DFT (r2SCAN) gives Sr8MnGe in R3m (wavelength: 555, thickness: 10) a polarised reflectance contrast ΔR at 555 nm of 1 points. DFT (r2SCAN) gives Cu$_4$Ga$_2$MgNiS$_8$ in I$\bar{4}$m2 (wavelength: 555, thickness: 200) a polarised reflectance contrast ΔR at 555 nm of 1 points. DFT (r2SCAN) predicts that O$_6$Sr$_2$TiW in Fm$\bar{3}$m has a polarised reflectance contrast ΔR at 555 nm of 0 points. DFT (r2SCAN) predicts that S$_6$Sc$_3$Y$_2$ in C2/m has a polarised reflectance contrast ΔR at 555 nm of 1 points. DFT (r2SCAN) gives MoWFeBa3O9 in P4mm (wavelength: 555, thickness: 200) a polarised reflectance contrast ΔR at 555 nm of 15 points. DFT (r2SCAN) predicts that Pr$_3$SrTe$_4$ in Pm$\bar{3}$m has a polarised reflectance contrast ΔR at 555 nm of 0 points. DFT (r2SCAN) predicts that LiN$_4$Zr$_3$ in Pm$\bar{3}$m has a polarised reflectance contrast ΔR at 555 nm of 0 points. DFT (r2SCAN) gives F$_{13}$Hg$_4$Ni$_4$O in F$\bar{4}$3m a polarised reflectance contrast ΔR at 555 nm of 1 points.